Task: estimate the HSE06 result for Ag1 Ba1 Cu1 O2 (C2/c).
Answer: atomic volume 17.7 Å³ per atom

Q: What does PBEsol give for YCrF6 (Fm-3m)?
A: The atomic volume is 16.7 Å³ per atom.

Task: estimate the PBEsol result for Cd1 O4 Zn3 (R3m).
Answer: atomic volume 12.7 Å³ per atom

Q: What does PET-OMAD-S (machine-learned potential) give for Sc3CuAl3Ge2 (P-62m)?
A: The atomic volume is 16.9 Å³ per atom.